[r2SCAN+rVV10] tetragonal BaMgAgSb₂ (space group #119): calculated VBM–CBM gap = 0.00 eV